r²SCAN gives PaBN (Cmcm) a bulk modulus B of 238 GPa.
r²SCAN gives tetragonal MnCuAs (P4/nmm) a bulk modulus B of 86 GPa.
GGA-PBEsol gives ordered W$_{4.75}$Mo$_{0.25}$Si (P4/mmm) a bulk modulus B of 302 GPa.
r²SCAN gives Nb$_{5}$O$_{7}$ (Cmmm) a bulk modulus B of 220 GPa.
MS2 gives HfNbS (P4/nmm) a bulk modulus B of 103 GPa.
r2SCAN+rVV10 gives rock salt barium sulphide (Fm$\bar{3}$m) a bulk modulus B of 47 GPa. When it is measured, the bulk modulus is 55.1 GPa (diamond-anvil powder XRD).
r²SCAN predicts that Sc$_{3}$Pt$_{3}$Si$_{2}$ (Cmcm) has a bulk modulus B of 144 GPa.
r²SCAN predicts that Sr$_{2}$Ni$_{15}$Cu$_{2}$ (R$\bar{3}$m) has a bulk modulus B of 139 GPa.
r2SCAN+rVV10 predicts that LiInGeAs (R-3m) has a bulk modulus B of 53 GPa.
r²SCAN gives NiCrVO5 (C2/c) a bulk modulus B of 149 GPa.
r²SCAN gives Na$_{2}$RuTaO$_{6}$ (P2$_{1}$/c) a bulk modulus B of 147 GPa.
r2SCAN+rVV10 gives CaB$_{2}$C$_{2}$ (I4/mcm) a bulk modulus B of 145 GPa.